According to r2SCAN + T-matrix and Boltzmann transport, the Ag_In defect in ZnInGaO₄ (R3m) (ordered supercell, charge state 0, 2 unpaired spins, 1E+20 defects/cc, isotropic average) (remark: this method missed its lab check; leaves out scattering by the defect's spin or reorientation; the change in the bonds probably reaches beyond the atoms calculated; the real, disordered material conducts heat much less well; probably a little high, from the phonon mesh) has a phonon thermal conductivity degradation (T = 300 K) of 4.8 % and an added lattice thermal resistivity Δ(1/κ_L) at room temperature of 2.1 m K/kW.

According to HSE06 (partly with r2SCAN force constants) + T-matrix and Boltzmann transport, the Bᵢ defect in rutile GeO₂ (P4₂/mnm) (defect charge +3, conc. 1E20 cm-3, w/o free-carrier scattering, directional avg.) (remark: the same calculation in r2SCAN missed its lab check on dopants that give free carriers; the defect's scattering is probably a little low) has a phonon thermal conductivity degradation (T = 300 K) of 28 % and an added lattice thermal resistivity Δ(1/κ_L) at room temperature of 7.5 m K/kW.

At the r2SCAN + T-matrix and Boltzmann transport level, the As_Te defect in ZnTe ([defect] = 1×10²⁰ cm⁻³, q = -1, ignoring scattering from mobile carriers) (remark: this method missed its lab check on dopants that give free carriers; the defect's scattering is probably a little low) shows a phonon thermal conductivity degradation (T = 300 K) of 10 % and an added lattice thermal resistivity Δ(1/κ_L) at room temperature of 6.2 m K/kW.

According to r2SCAN + T-matrix and Boltzmann transport, the Nᵢ defect in c-BP ([defect] = 1×10²⁰ cm⁻³, q = -1, ignoring scattering from mobile carriers) (remark: this method missed its lab check on dopants that give free carriers; may not be converged in the phonon mesh; rough, as an atom is too loosely held to be harmonic) has a phonon thermal conductivity degradation (T = 300 K) of 46 % and an added lattice thermal resistivity Δ(1/κ_L) at room temperature of 1.8 m K/kW.